| Crystal | Space group | System | Theory | Result |
|---|---|---|---|---|
| Ni₂HfAs₂ | #139 | - | PET-OMat-S (machine-learned potential) | lowest zone-centre optic mode frequency (negative when imaginary) 98.01 1/cm |
| Co₇Rh | #225 | biaxially strained by +4.5% in the (001) plane, cell otherwise fixed | SOGGA | magnetization M 1.61 μB/atom |
| C4H4Br2HgN2 | C2/c | - | rVV10 | Hill-averaged shear modulus GH 4.29 GPa; E_VRH 11.87 GPa; polycrystalline Poisson's ratio ν (Hill average) 0.383; longitudinal wave speed cL in a polycrystal 2.407 km/s; speed of sound (shear waves, polycrystal) 1.049 km/s |
| C₇H₅Br₂NO₂ | #2 | at p = 3 GPa | r²SCAN+D3(BJ) | longest O–X distance (X = first-shell neighbor) 1.004 Å; change in cell volume -13.60 % |